| formula | space group | system | measured | theory | vacuum work function [eV] |
|---|---|---|---|---|---|
| B2 YAu | Pm-3m | (110) surface, 10.2 Å film | - | GGA-PBE | 3.33 |
| WMoC | R3m | (11-20) surface, 4.5 Å film | - | optB88-vdW | 4.28 |
| NiRuHf₂(1 1 0) slab | Fm-3m, cubic | slab thickness = 4.5 Å | - | rVV10 | 4.03 |
| NiHfGe₂(1 0 0) slab | Pmn2₁, orthorhombic | slab thickness = 7.8 Å | - | GGA-PBEsol | 4.25 |
| Ni₂PtCoSi₄(0 0 1) slab | P2₁/m, monoclinic | slab thickness = 7.7 Å | - | r²SCAN+rVV10 | 5.24 |
| rock-salt lanthanum arsenide(0 0 1) slab | Fm-3m, cubic | slab thickness = 9.3 Å | - | PBE+D3(BJ) | 3.51 |
| L12 Ti₃Au(1 1 1) slab | - | slab thickness = 11.6 Å | - | r²SCAN | 4.34 |
| TaW2Mo | Cmm2 | (010) surface, 11.3 Å film | - | GGA-PBEsol | 4.81 |
| 2H-vanadium disulfide | - | atomically thin sheet, 5 layers thick | - | PBE+D3(BJ) | 5.98 |
| ordered Hf₀.₅Zr₀.₅Au₂(1 0 0) slab | C2/m, monoclinic | slab thickness = 17.4 Å | - | GGA-PBEsol | 5.26 |
| RuSeTe(1 0 0) slab | Pmn2₁, orthorhombic | slab thickness = 5.9 Å | - | RPBE | 4.46 |
| MoNbS₄ | Cm, monoclinic | atomically thin sheet, 2 layers thick | - | vdW-DF-C09 | 6.20 |
| Sn₈AuPd | - | (010) slab, roughly 12 angstroms thick, using the ordered phase's crystallographic axes | - | GGA-PBE | 4.00 |
| NiPdGe₂(0 1 0) slab | Pmn2₁, orthorhombic | slab thickness = 11.2 Å | - | GGA-PBE | 4.52 |
| L10 iron palladium(1 1 0) slab | P4/mmm, tetragonal | slab thickness = 15.3 Å | - | GGA-PBE | 4.50 |
| C49 TiSi2 | Cmcm | (001) surface, 7.1 Å film | TiSi2 (Fddd): work function = 4.1 eV | GGA-PBE | 4.42 |